Computed values

Within r²SCAN, YBiO3 (P-3m1) (2 + 2 superlattice) is found to have a hole mass (harmonic mean over directions) of 0.978 m_e, a shear modulus (Hill average) of 37.56 GPa, a Young's modulus (Hill average) of 103.5 GPa, an elastic constant C11 of 216.8 GPa, an elastic constant C12 of 138.9 GPa and an elastic constant C13 of 102.3 GPa.

Within SCAN+rVV10, Zn4S2TeSe (P222_1) (2 + 2 superlattice) is found to have a hole mass (harmonic mean over directions) of 0.336 m_e.